Computed values

Q: What does DFT-LDA give for Cs₂OsCl₆ [#225]?
A: The DOS near EF (about ±0.2 eV) is 0.732 states/eV per atom, the degree of spin polarisation around EF is -99.69 % and the maximum site-projected spin moment is 1.288 μB.

Task: estimate the r2SCAN+D3(BJ)-ATM result for MgY2Cd4 [C2/m].
Answer: average volume per atom 23.8 Å³ per atom

Q: What does rVV10 give for HfTiSnS₆ [#146]?
A: The length of lattice vector a is 6.293 angstrom, the c-axis length is 17.51 angstrom, the ρ is 4.459 g/cm³, the mean nearest-neighbor separation is 2.493 angstrom and the average spacing between neighboring layers is 5.837 angstrom.

Task: estimate the HSE06 hybrid DFT result for the K₃CrH₆(110) surface [#225] (thickness t = 5.9 Å).
Answer: ionization potential 4.85 eV

Task: estimate the HSE06 hybrid DFT result for the MgSO₄(110) surface [#141] (thickness t = 7.0 Å).
Answer: calculated electronic band gap 6.99 eV

Task: estimate the r2SCAN meta-GGA result for the NpFe₂Si₂(100) surface [#139] (thickness t = 7.8 Å) (remark: doubtful: the cell isn't fully relaxed).
Answer: DOS near EF (about ±0.2 eV) 0.753 states/eV per atom, degree of spin polarisation around EF 6.35 % and maximum site-projected spin moment 3.679 μB

Task: estimate the DFT (PBEsol) result for Ga₃BN₂P₂ [#156].
Answer: DOS near EF (about ±0.2 eV) 0.056 states/eV per atom, modulus of rigidity (Hill average) 74.85 GPa, isotropic Young's modulus in the Voigt–Reuss–Hill (VRH) scheme 189.6 GPa, elastic stiffness c11 234.3 GPa, elastic stiffness c12 84.75 GPa and elastic stiffness c13 65.00 GPa

Q: What does SevenNet-0 (machine-learned potential) give for Sr3Mg2Al4 [C2/m]?
A: The average volume per atom is 28.8 Å³ per atom.